Computed values

Nb-Cu-Al compound NbCuAl in P63/mmc by LDA (remark: without LO-TO splitting) → top zone-centre optical mode 387 cm^-1
ScCo3B in Pm-3m by GGA-PBEsol (remark: without LO-TO splitting) → top zone-centre optical mode 703 cm^-1